{"compound": "BN", "space_group": "P-6m2", "method": "rev-vdW-DF2", "a-axis length [angstrom]": 2.511, "unit-cell edge length c [angstrom]": 6.477, "measured": "a = 2.504, c = 6.661 Å (α, hexagonal)"}
{"compound": "aluminum oxide Al6O", "space_group": "#166", "system": "N incorporated on the O sublattice, 1-in-4 replacement", "method": "r²SCAN", "a-axis length [angstrom]": 7.408, "unit-cell edge length c [angstrom]": 19.06, "mean distance between the dopant and its 3 nearest neighbours [angstrom]": 1.784, "relative change in mean atomic volume [%]": 0.498}
{"compound": "ordered In0.5Ga0.5Se0.5Te0.5", "system": "nanosheet", "method": "PBEsol", "a-axis length [angstrom]": 4.005, "geometric thickness (center to center of the outermost atoms) [angstrom]": 5.200}
{"compound": "Si5C", "space_group": "#119", "method": "PBEsol", "a-axis length [angstrom]": 3.569, "unit-cell edge length c [angstrom]": 15.41, "mass density [g/cm^3]": 2.579, "mean nearest-neighbour distance [angstrom]": 2.160, "smallest separation between two non-hydrogen atoms [angstrom]": 2.035}
{"compound": "tantalum niobium carbide TaNbC", "space_group": "#10", "system": "+1% in-plane biaxial strain, (001)-oriented (hexagonal parent {10-10})", "method": "PBEsol", "a-axis length [angstrom]": 4.982, "b-axis length [angstrom]": 3.133, "unit-cell edge length c [angstrom]": 5.333}
{"compound": "Ti2CN", "space_group": "#164", "system": "Hf incorporated on the Ti sublattice, with 25% hafnium", "method": "PBE", "a-axis length [angstrom]": 3.056, "unit-cell edge length c [angstrom]": 5.208, "mean distance between the dopant and its 6 nearest neighbours [angstrom]": 2.253, "relative change in mean atomic volume [%]": 5.840}
{"compound": "Ni6GaSi", "space_group": "P4/mmm", "system": "Pt substituting for Ni (next to 8 Ni and 4 Si), 16.7% Pt", "method": "PBEsol", "a-axis length [angstrom]": 3.565, "unit-cell edge length c [angstrom]": 7.168, "mean distance between the dopant and its 12 nearest neighbours [angstrom]": 2.546, "relative change in mean atomic volume [%]": 6.690}
{"compound": "intermetallic RhAl3", "space_group": "#221", "method": "PBEsol", "a-axis length [angstrom]": 3.843, "mass density [g/cm^3]": 5.379, "mean nearest-neighbour distance [angstrom]": 2.717, "closest atom–atom distance [angstrom]": 2.717}
{"compound": "scheelite strontium tungstate", "system": "N incorporated on the O sublattice, with 6.25% nitrogen", "method": "r²SCAN", "a-axis length [angstrom]": 5.456, "unit-cell edge length c [angstrom]": 11.99, "mean dopant–nearest-neighbour distance [angstrom]": 1.859, "relative change in mean atomic volume [%]": 0.784}
{"compound": "NbWCN", "space_group": "#25", "method": "PBE", "a-axis length [angstrom]": 2.863, "b-axis length [angstrom]": 2.947, "unit-cell edge length c [angstrom]": 5.119}
{"compound": "intermetallic Fe3Ni2", "space_group": "#123", "system": "Co incorporated on the Ni sublattice (site 2 of 2), with 25% cobalt", "method": "PBE", "a-axis length [angstrom]": 2.503, "unit-cell edge length c [angstrom]": 18.24, "mean distance between the dopant and its 12 nearest neighbours [angstrom]": 2.516, "relative change in mean atomic volume [%]": 0.125}
{"compound": "Zn2TiO4", "space_group": "P4322", "system": "Sb substituting for Ti, 1 in 4", "method": "r²SCAN", "a-axis length [angstrom]": 6.045, "unit-cell edge length c [angstrom]": 8.475, "mean distance between the dopant and its 6 nearest neighbours [angstrom]": 1.995, "relative change in mean atomic volume [%]": 2.061}
{"compound": "CdZn5Se5Te", "space_group": "#8", "system": "Cu incorporated on the Zn sublattice (site 3 of 5), with 20% copper", "method": "r²SCAN", "a-axis length [angstrom]": 15.19, "b-axis length [angstrom]": 4.050, "unit-cell edge length c [angstrom]": 9.805, "mean distance between the dopant and its 4 nearest neighbours [angstrom]": 2.420, "relative change in mean atomic volume [%]": -1.973}
{"compound": "HfTiS4", "space_group": "P3m1", "system": "In substituting for Ti, 1 in 4", "method": "r²SCAN+D3(BJ)", "a-axis length [angstrom]": 3.569, "unit-cell edge length c [angstrom]": 11.60, "mean distance between the dopant and its 6 nearest neighbours [angstrom]": 2.590, "relative change in mean atomic volume [%]": 1.494}
{"compound": "ordered Zn0.5Cd0.5Al2O4", "space_group": "#216", "method": "PBEsol", "a-axis length [angstrom]": 8.256}
{"compound": "barium nitride Ba3N", "space_group": "#193", "system": "La incorporated on the Ba sublattice, 1-in-18 replacement", "method": "PBEsol", "a-axis length [angstrom]": 7.497, "unit-cell edge length c [angstrom]": 6.878, "mean distance between the dopant and its 2 nearest neighbours [angstrom]": 2.267, "relative change in mean atomic volume [%]": -1.690}
{"compound": "ZnSiN2 (zinc silicon nitride)", "space_group": "#160", "system": "C incorporated on the N sublattice (next to 1 Si), 1-in-14 replacement", "method": "PBE", "a-axis length [angstrom]": 3.082, "unit-cell edge length c [angstrom]": 15.80, "mean dopant–nearest-neighbour distance [angstrom]": 1.738, "relative change in mean atomic volume [%]": 0.460}
{"compound": "intermetallic CoAuPb4", "space_group": "#97", "method": "LDA", "a-axis length [angstrom]": 6.892, "unit-cell edge length c [angstrom]": 5.617, "mass density [g/cm^3]": 13.50, "mean nearest-neighbour distance [angstrom]": 2.897, "closest atom–atom distance [angstrom]": 2.809}
{"compound": "niobium molybdenum sulfide NbMo3S8", "space_group": "#25", "system": "P incorporated on the S sublattice (site 3 of 4), with 6.25% phosphorus", "method": "r²SCAN+D3(BJ)", "a-axis length [angstrom]": 3.226, "b-axis length [angstrom]": 12.03, "unit-cell edge length c [angstrom]": 5.590, "mean distance between the dopant and its 3 nearest neighbours [angstrom]": 2.409, "relative change in mean atomic volume [%]": -0.506}
{"compound": "Li2Zn", "space_group": "R3m", "method": "PBE", "a-axis length [angstrom]": 2.834, "unit-cell edge length c [angstrom]": 21.39, "mass density [g/cm^3]": 2.654, "mean nearest-neighbour distance [angstrom]": 2.814, "closest atom–atom distance [angstrom]": 2.813}
{"compound": "pyrargyrite (silver thioantimonite)", "system": "Pb incorporated on the Sb sublattice, 1-in-4 replacement", "method": "PBEsol", "a-axis length [angstrom]": 10.58, "unit-cell edge length c [angstrom]": 9.168, "mean distance between the dopant and its 3 nearest neighbours [angstrom]": 2.711, "relative change in mean atomic volume [%]": -0.604}
{"compound": "TiSiC2", "space_group": "#186", "system": "Bi incorporated on the Ti sublattice, with 12.5% bismuth", "method": "PBE", "a-axis length [angstrom]": 3.207, "unit-cell edge length c [angstrom]": 10.89, "mean distance between the dopant and its 4 nearest neighbours [angstrom]": 2.240, "relative change in mean atomic volume [%]": 2.514}
{"compound": "LaPd2As2", "space_group": "I4/mmm", "method": "PBE", "a-axis length [angstrom]": 4.345, "unit-cell edge length c [angstrom]": 10.54}
{"compound": "Sb2WO6", "space_group": "#2", "system": "N incorporated on the O sublattice (site 12 of 12), 1-in-24 replacement", "method": "PBEsol", "a-axis length [angstrom]": 7.425, "b-axis length [angstrom]": 7.462, "unit-cell edge length c [angstrom]": 10.37, "mean dopant–nearest-neighbour distance [angstrom]": 1.800, "relative change in mean atomic volume [%]": -0.507}
{"compound": "gallium tin oxide Ga4SnO8", "space_group": "#12", "system": "Cl incorporated on the O sublattice (next to 1 Ga and 2 Sn), with 6.25% chlorine", "method": "PBEsol", "a-axis length [angstrom]": 12.21, "b-axis length [angstrom]": 3.134, "unit-cell edge length c [angstrom]": 9.892, "mean distance between the dopant and its 3 nearest neighbours [angstrom]": 2.569, "relative change in mean atomic volume [%]": 3.445}
{"compound": "GeSi3", "space_group": "P-4m2", "method": "PBEsol", "a-axis length [angstrom]": 3.890, "unit-cell edge length c [angstrom]": 5.490}
{"compound": "ordered Ge0.3Si0.7", "space_group": "#1", "method": "PBEsol", "a-axis length [angstrom]": 3.896, "b-axis length [angstrom]": 3.899, "unit-cell edge length c [angstrom]": 16.05}
{"compound": "copper tin oxide CuSn3O4", "space_group": "#25", "method": "PBE+D3(BJ)", "a-axis length [angstrom]": 3.941, "b-axis length [angstrom]": 7.424, "unit-cell edge length c [angstrom]": 4.692, "mass density [g/cm^3]": 5.850, "mean nearest-neighbour distance [angstrom]": 2.072, "average spacing between neighboring layers [angstrom]": 4.692}
{"compound": "zinc blende Si0.5Ge0.5", "method": "PBE", "a-axis length [angstrom]": 5.611}
{"compound": "NaNO2", "space_group": "Imm2", "system": "C substituting for N, 1 in 8", "method": "PBEsol", "a-axis length [angstrom]": 3.546, "b-axis length [angstrom]": 5.414, "unit-cell edge length c [angstrom]": 5.545, "mean distance between the dopant and its 2 nearest neighbours [angstrom]": 1.245, "relative change in mean atomic volume [%]": 0.344}
{"compound": "Sn3GeO8", "space_group": "C2/m", "method": "r²SCAN", "a-axis length [angstrom]": 9.291, "b-axis length [angstrom]": 6.246, "unit-cell edge length c [angstrom]": 4.694}
{"compound": "GeSi3O8", "space_group": "P-4", "system": "B substituting for Si (site 2 of 2), 1 in 6", "method": "PBE", "a-axis length [angstrom]": 4.898, "unit-cell edge length c [angstrom]": 7.441, "mean distance between the dopant and its 4 nearest neighbours [angstrom]": 1.471, "relative change in mean atomic volume [%]": -5.260}